Calculated properties

| crystal | method | remark | ΔH$_{rxn}$ at 298 K [kJ/mol] |
|---|---|---|---|
| the gas-phase ligand exchange MoI4 + Zn(C2H5)2 → Mo(C2H5)I3 + Zn(C2H5)I | PW6B95-D3(BJ)//ωB97X-D3(BJ) | not checked against measurements | -61.0 |
| the gas-phase protolysis Ti(CH3)2Cp2 + N2H4 → Ti(NH2NH)(CH3)2Cp + CpH | r2SCAN-D4//ωB97X-D3(BJ) | the same calculation in ωB97M-V missed its lab check on transition metals' reaction enthalpies | 21.0 |